Calculated properties

Ni(CH2CHCH)Cp adsorbed on Ni/Si-terminated NiSi(111) was studied in optB88-vdW//rev-vdW-DF2 (remark: the same calculation in rev-vdW-DF2 missed its lab check), where its formation energy referenced to solid Ni and gas-phase CH₄ and H₂ equals 6.85 eV.
Within r²SCAN, Pb on Mo's site at the top of the slip by 1/2[11-1] on (112) in Mo (Im-3m) is found to have a Bader charge of Pb at the site nearest the fault plane of -0.38 e, a d_min(Pb–X) at the site nearest the fault plane, X = any neighboring atom of 2.782 angstrom, a Bader charge of Pb far from the fault of -0.40 e, a nearest-neighbor distance of Pb far from the fault of 2.821 angstrom and a ΔV_rel at a site remote from the fault plane of 6.3 Å^3.
Within r2SCAN+rVV10, polar orthorhombic (Pca21) ZrO2 with N on 3.12% of the anion sites and compensating vacancies on 1.56% of the O sites (stress-free, Zr32O61N2 cell) is found to have an average AIM (Bader) charge of Zr of 2.67 e, an average AIM (Bader) charge of O of -1.35 e and an average AIM (Bader) charge of N of -1.69 e.
A defect pair of Sb on a lattice site and Zn on a lattice site in diamond cubic Si (net charge 0, electron spin 1/2, roughly Cs local symmetry) was studied in HSE (remark: probably depends on the cell's size), where its integrated spin density summed over all Sb sites equals 0.00 electrons, its integrated spin density summed over all Si sites equals 0.88 electrons and its integrated spin density summed over all Zn sites equals 0.12 electrons.
antipolar o-Hf₀.₅Zr₀.₅O₂ (Pbca) containing 12.5% Gd and 6.25% Ce on a cation basis plus compensating V_O on 3.12% of the O sublattice (unstressed, disorder represented by a single Hf₁₃Zr₁₃Gd₄Ce₂O₆₂ quasirandom cell) was studied in HSE06 on r2SCAN+rVV10 geometries (remark: not checked against measurements; the polar phase is strongly distorted; a more distorted form of the stress-free polar phase is lower; the antipolar phase is strongly distorted), where its total energy difference with respect to the polar Pca2_1 polymorph equals -12.5 meV per formula unit.
Within ωB97M-V//ωB97X-D3(BJ), the gas-phase dissociation SeH(vinyl)⁻ → SeH + C2H3⁻ (remark: not checked against measurements; the ion is at best metastable) is found to have a dissociation energy at 0 K of 1.56 eV.
gaseous PH⁺ (doublet, cation of: phosphorus monohydride) was studied in ωB97X-D3(BJ), where its ZPE equals 0.150 eV and its harmonic frequency ω_e equals 2423 cm-1.
Within PBE0-D3(BJ), the gas-phase reaction Si3H8 + NH3 → SiH2(SiH3)(NH2) + SiH4 is found to have a transition-state imaginary wavenumber (magnitude) of 159 cm-1, a breaking N-H bond length in the transition state of 1.080 angstrom, a transition-state Si-Si bond length (bond being broken) of 3.162 angstrom, a forming Si-H bond length in the transition state of 2.248 angstrom and a forming Si-N bond length in the transition state of 1.879 angstrom.